Calculated properties

crystal & case & theory & remark & result \\
\hline
bare β-Ga2O3(010) & etch step PF3(g) → F (on 2 Ga) + PF2 (on 1 Ga and 1 O), with the surface's Ga-O parted (PF3 breaking its P-F bond), 1.37 nm² cell & RPBE//r2SCAN+rVV10 & not checked against measurements; the surface is metastable, as it has a lower form & E_rxn (product minus isolated reactants) -1.96 eV \\
tausonite (SrTiO3) & Mn_Sr & DD-RSH-CAM & less sure for a partly filled d or f shell; this method missed its lab check & charge-state transition level (1+/0) referenced to the VBM 1.73 eV; charge-state transition level (1+/0) under the CBM 2.53 eV \\
uncovered Ni(111) surface & reaction Ti(NMe2)4 → Ti(NMe2)3* + NMe2* (dissociative adsorption), 0.83 nm² cell & transition-state theory on r2SCAN+rVV10 & this method missed its lab check on barriers; crowded by its periodic images & base-10 logarithm of the rate constant (s⁻¹) at 100 °C, with the adsorbed state as the initial state 5.1; base-10 logarithm of the rate constant (s⁻¹) at 200 °C, with the adsorbed state as the initial state 6.8; base-10 logarithm of the rate constant (s⁻¹) at 300 °C, with the adsorbed state as the initial state 7.9; base-10 logarithm of the rate constant (s⁻¹) at 400 °C, with the adsorbed state as the initial state 8.7 \\
W(110) (clean surface) & surface W atom (bonded to 10 W, and to Cl and Al of the adsorbate; 0.1 Å above the adsorbate-free surface's top heavy atom; one of 2 alike) beside intact adsorbed AlCl3, coverage 0.88 per nm² & r2SCAN ΔSCF on r2SCAN+rVV10 geometries & its lab check passed, but had no case like this; at best metastable, as a reacted form is lower & W 4f7/2 core-level binding energy (CLBE, Fermi-level reference, aligned to one measured peak) 31.33 eV; W 4f7/2 relative binding energy (substrate line set to zero) -0.06 eV; initial-state part of BE(W 4f7/2) − BE(substrate W 4f7/2) 0.10 eV; final-state contribution to the W 4f7/2 core-level shift relative to the substrate peak -0.16 eV \\